Simulation summary

An O atom (bonded to 1 In, 1 Ga and 2 Zn; 2.99 Å from the defect) at interstitial H (charge -1; as a hydroxyl; nearest metals Zn at 2.5 Å, Zn at 2.5 Å, Zn at 2.7 Å, Zn at 3.2 Å and Zn at 3.6 Å) in low-density amorphous InGaZnO4 (5.53 g/cm³) was studied in LAK on r²SCAN geometries (remark: such values missed their lab check; a learned potential made the glass; it may ionize in a larger cell; metals trap two of the electrons, and in HSE06 such forms are almost never as stable as charge +1; includes a lasting rearrangement of the glass), where its C_Q (e²qQ/h) of ¹⁷O equals -2.44 MHz. Within HSE06 on r²SCAN geometries, an O atom (bonded to 2 In and 2 Zn; 3.87 Å from the defect) at interstitial H (charge -1; as a hydroxyl; nearest metals In at 2.5 Å, Zn at 2.7 Å, In at 2.7 Å, In at 2.8 Å and Zn at 3.1 Å) in amorphous In-Ga-Zn-O (In:Ga:Zn = 3:1:1) (remark: such values missed their lab check; a learned potential made the glass; it may ionize in a larger cell; metals trap two of the electrons, and in HSE06 such forms are almost never as stable as charge +1) is found to have a C_Q (e²qQ/h) of ¹⁷O of 2.92 MHz. An O atom (bonded to 3 In and 1 Zn; 3.34 Å from the defect) at an O vacancy holding one H (charge +1; as H on metal; the missing O was bonded to 1 In and 3 Zn; nearest metals Zn at 1.7 Å, In at 2.2 Å, Zn at 2.4 Å, Zn at 2.5 Å and In at 3.3 Å) in amorphous In-Zn oxide (In:Zn = 1:1) was studied in HSE06 on r²SCAN geometries (remark: such values missed their lab check; a learned potential made the glass), where its C_Q (e²qQ/h) of ¹⁷O equals -2.77 MHz. Within LAK on r²SCAN geometries, an O atom (bonded to 3 In and 1 Zn; 3.27 Å from the defect) at interstitial H (charge +1; as a hydroxyl; nearest metals Ga at 2.5 Å, In at 2.6 Å, In at 2.6 Å, Zn at 2.8 Å and In at 2.9 Å) in amorphous In-Ga-Zn-O (In:Ga:Zn = 2:1:1) (remark: such values missed their lab check; a learned potential made the glass) is found to have a C_Q (e²qQ/h) of ¹⁷O of -3.40 MHz. An O atom (bonded to 3 In and 1 Ga at 1.89 to 2.30 Å) in amorphous oxide of In and Ga in the atomic ratio 1:1 (defect-free quenched configuration #3) was studied in r²SCAN with semicore states (remark: such values missed their lab check; a learned potential made the glass), where its C_Q (e²qQ/h) of ¹⁷O equals 2.49 MHz.